Ru at the Σ17 (530)[001] symmetric tilt grain boundary in bcc Mo (one solute atom per 0.87 nm²) was studied in RPBE (remark: only its sign in r2SCAN was checked against measurements), where its change in ideal work of separation per segregant atom, Rice-Wang thermodynamic model, segregant at its most favourable site on either fracture surface (negative if embrittling) equals 0.07 eV.
Within DFT-PBEsol, Ag at the fcc Cu Σ13 (431)[1̄11] symmetric tilt boundary (0.98 nm² per solute atom) (remark: only its sign in r2SCAN was checked against measurements) is found to have a solute-induced change in the work of separation per solute atom in the Rice-Wang model, solute staying where cleavage leaves it (negative = embrittling) of 0.08 eV.